According to r2SCAN, Al vacancy in ZrAl (Cmcm) (remark: this method missed its lab check on diffusion in compounds; a lower path may exist; uses lower magnetic states in which it wasn't relaxed) has a migration barrier along b of 4.96 eV and a Qb (formation plus migration), stoichiometric composition at 300 °C of 7.13 eV. At the binary-encounter-Bethe (BEB) theory on Hartree-Fock orbitals with an ωB97M-V threshold level, gaseous ZrCp2 (name: bis(cyclopentadienyl)zirconium) (remark: not checked against measurements; Hartree-Fock's electronic state may differ from DFT's) shows a σ_max (total electron-impact ionization) of 27.7 Å² and an E(σ_max) for electron-impact ionization of 69 eV. According to HSE06 (relaxed in HSE06), O_i in a-In-Ga-Zn-O (In:Ga:Zn = 1:3:2) (site whose relaxed q = 0 state is a peroxy group, bonds in Å: first O to Ga 1.87 and Zn 2.03, second O to Zn 2.13 and In 2.20) (remark: a learned potential made the glass; not checked against measurements, and a related check on crystals missed; one site in one model; includes a lasting rearrangement of the glass) has a U_eff of -0.86 eV. At the RPBE//rev-vdW-DF2 level, the reaction CHNC* + O* → CNC* + OH* on Co(0001) (remark: not checked against measurements) shows an energy change of the surface reaction, each species adsorbed on its own of 0.38 eV. According to PBEsol + defect scattering theory, a vacant vanadium site in VSi₂ (P6₂22, No. 180) (remark: not checked against measurements; only the initial slope, as a whole at.% may add far less) has a Tr(Δρ0)/(3c) (c → 0) of 63.1 μΩ cm per at.%. According to LDA, tetragonal P42/nmc ZrO₂ with Co substituting 3.12% of the cation sites and charge-compensating vacancies on 1.56% of the O sites (zero external stress, random alloy modelled by one Zr₃₁CoO₆₃ SQS) (remark: not checked against measurements) has a smallest of the three pseudocubic lattice parameters of 5.030 Å, a length of the middle pseudocubic axis of 5.030 Å and a maximum pseudocubic lattice parameter of 5.098 Å. At the r²SCAN+rVV10 level, a bilayer of α-In2Se3-type Ga2S3 (fourfold side down) on α-In2Se3-type Ga2S3 (fourfold side up) sliding from AcBbA BcCaB to AcBbA CaAbC stacking (site order: bottom to top, uppercase = anion) (remark: not checked against measurements; the shear stress is rough) shows a peak shear stress between the layers of 302 MPa. At the PBEsol ΔSCF on HSE06 geometries level, an O atom (bonded to 3 Al at 1.76 to 1.93 Å; 5.7 Å into the amorphous Al2O3 from the interface) in a stack of Al₂O₃ on the In-terminated (001) face of InP (remark: atoms' shifts narrowly missed their lab check; one small model of the interface) shows a core-level shift (CLS) of O 1s from its mean binding energy at interior sites of the amorphous Al₂O₃ of -0.55 eV, an initial-state O 1s CLS (vs. a-Al₂O₃ interior average) of -0.40 eV and a final-state (relaxation) component of the O 1s chemical shift referenced to the mean peak position inside the amorphous Al₂O₃ of -0.15 eV. At the transition-state theory on optB88-vdW//r²SCAN+rVV10 level, the reaction N-H* + Ru(tmm)(CO)3 → N-Ru(CO)3(tmm·H)* (Ru(tmm)(CO)3 = tricarbonyl(trimethylenemethane)ruthenium) at a full inhibitor layer of acetylacetone (enol) (bound by Hacac + NH2* → C5H7O2* + NH3; 3.4 per nm²) on a-Si₃N₄ with 4.3 NH₂/nm² and 4.3 NH/nm² (in-plane cell area 1.16 nm², pressure of the gas 10 Pa) (remark: not checked against measurements; from a constrained structure, not a true saddle; its edge-sharing tetrahedra may be unusually reactive; one patch of a glass that a learned potential made; the slab has a lower form; with estimated vibrations) shows a common logarithm of the forward reaction rate coefficient (per second, from the adsorbed state) at 250 °C of -25.1. At the r2SCAN level, an O atom (bonded to 2 In and 1 Ga at 1.81 to 2.11 Å) in low-density non-crystalline InGaZnO₄ (mass density 5.53 g/cm³) (defect-free, melt-quenched sample 3) (remark: such values missed their lab check; a learned potential made the glass) shows a C_Q (e²qQ/h) of ¹⁷O of 3.62 MHz and an asymmetry parameter of the nuclear quadrupole interaction of 0.67. According to optB88-vdW//rev-vdW-DF2, CH₂C(OH)CHCO* on Rh(111) (remark: the same calculation in rev-vdW-DF2 missed its lab check) has a surface binding energy of the adsorbate, Eb (negative if bound) of -2.94 eV and a ΔEf (vs. CH₄(g), H₂O(g), H₂(g)) of 3.96 eV. At the r²SCAN+rVV10 level, an F atom (bonded to Al of the surface; one of 2 alike) of reacted NF3 (split into NO (with O from the slab, with no bond to the surface) and 3 × F (on Al)) on F-terminated amorphous Al₂O₃ (7.2 F nm⁻²) (adsorbate coverage of 0.90 per nm²) (remark: one small patch, and a learned potential made the glass; the surface is metastable, as it has a lower form; other products may be lower) shows a fluorine–aluminum bond distance to the surface of 1.74 Å and a perpendicular height above the outermost heavy atom of the adsorbate-free substrate of -0.1 Å.